Simulation summary

DFT-HSE06 run on ordered zinc blende GaInAs₂ in P-4m2, migration of the silver interstitial, singly positive finished: ΔEm for 3D migration = 0.37 eV
DFT-r2SCAN run on Al₄ScY in F-43m, (100) surface, terminated by 2 Al, with Y beneath finished: WF = 4.15 eV
r2SCAN+rVV10 run on KB₅O₇(OH)₂·H₂O in P2₁/c, (100) surface, H-terminated, with O₂H beneath finished: perpendicular relaxation of the outermost hydrogen atoms away from the slab's central plane = -0.16 Å
DFT-HSE06 run on Ca2SnO4 in Pbam, N on O's site, site 4g at 0.23 0.05 0 finished: zero-phonon transition energy for hole capture by the q = -1 defect = 2.52 eV, E_rel (h⁺ capture at q = -1) = 1.14 eV, ⟨ħω⟩ (h⁺ capture, initial q = -1) = 54 meV, lower bound on the HR factor for hole capture at charge -1 = 21.3, classical energy barrier for hole capture by multiphonon emission at charge -1 = 0.42 eV, emission peak energy for radiative hole capture in charge state -1 = 1.38 eV
DFT-HSE06 run on Ba₃P₂ (barium phosphide) in I-42d, (001) surface, terminated by 2 Ba, with 2 P beneath, from the bulk band edges finished: EA = 2.30 eV
DFT-r2SCAN run on Rb5InPb8 in R-3m, (10-11) surface, ending in half a plane of Rb over Rb and Pb, from the bulk band edges finished: ionization energy = 2.41 eV
DFT-r2SCAN run on Pt₃Sb in I4/mmm, (112) surface, terminated by 2 Pt, with Pt beneath finished: WF = 5.17 eV
DFT-HSE06 run on Ge (germanium), migration of the potassium interstitial, singly positive finished: ΔEm for 3D migration = 1.41 eV
r2SCAN with HSE06 band edges run on Al₄BaO₇ in Pmn2₁, nitrogen at the oxygen position (N_O), site 4b at 0.22 0.86 0.33 finished: full width at half maximum of the emission band at room temperature for electron capture at charge 0 = 0.83 eV
DFT-r2SCAN run on BiInO₃ (bismuth indate) in C2/c, (111) surface, terminated by half a layer of O, with Bi beneath finished: occupied surface-state level above the bulk VBM = 0.20 eV, surface LUMO depth below the bulk conduction band minimum = 0.46 eV, directionally averaged tensile surface stress = 0.8 N/m
r2SCAN with HSE06 band edges run on β-silver aluminate, aluminum-site vacancy (V_Al) finished: no. of unpaired e⁻ (charge 0) = 3, no. of unpaired e⁻ (charge -1) = 2, no. of unpaired e⁻ (charge -2) = 1
DFT-r2SCAN run on Ni5Ga3 in Cmmm, (010) surface, ending in Ga over 2 Ni finished: WF = 4.65 eV
DFT-r2SCAN run on TiNiGa in P-62m, (10-10) surface, ending in TiNiGa over Ga finished: WF = 4.41 eV
DFT-r2SCAN run on Ni₂Ca₃O₇ in Cmc2₁ finished: calculated smallest direct gap = 0.12 eV
DFT-r2SCAN run on Sc4MgO in C2/c, neutral Mg vacancy, Mg-rich finished: unrelaxed E_form = 2.00 eV, ΔM_net = -3.7 μ_B
r2SCAN+rVV10 run on Zr5Te6 in P-3m1, Te and Zr on each other's sites, charge: 0 (remark: ends as another defect, in which an exchanged atom lies far from the site that it was given) finished: energy cost of swapping two nearby atoms = 3.29 eV